[HISS+SOC] Hf4Al2CF (P-3m1, trigonal), with the lattice vectors of Hf4Al2CN: calculated bandgap = 0.00 eV
[SOGGA] In2AgSn2 (P-3m1, trigonal): calculated bandgap = 0.00 eV
[HSE06] Ba2GaTaO6 (Fm-3m, cubic): calculated bandgap = 5.47 eV
[HSEsol] TiIr4Al5 (P4/mmm): calculated bandgap = 0.00 eV
[r2SCAN] ordered Sn0.2Ge0.8Se0.8Te0.2 (R3m, rhombohedral), (0001) in-plane biaxial strain of +1.5%: calculated bandgap = 0.50 eV
[optB86b-vdW] ordered Sn0.25Si0.75 (Pmma, orthorhombic), uniaxial strain ε = -2% along [001]: calculated bandgap = 0.00 eV
[DD-r2SCANH+SOC] ordered In0.5Ga0.5Se0.5Te0.5 (P3m1, trigonal), (0001) in-plane biaxial strain of -1.5%: calculated bandgap = 0.97 eV
[rSCAN] Ni2AuAg (Fm-3m, cubic): calculated bandgap = 0.00 eV
[HSE06] YInSSe (R3m, rhombohedral): calculated bandgap = 1.19 eV
[RS-DDH] Pb3SnO6 (R-3, rhombohedral), uniaxial strain ε = -1% along [11-20]: calculated bandgap = 1.85 eV
[HSE12] ordered Sc0.5Ga0.25Al0.25N (P4/mmm, tetragonal), under 1.5 GPa pressure: calculated bandgap = 2.01 eV
[r2SCAN] PbSi5 (C2/m, monoclinic), (001) in-plane biaxial strain of -1.2% (remark: doubtful: the gap is so narrow that the bands may be crossed or inverted): calculated bandgap = 0.05 eV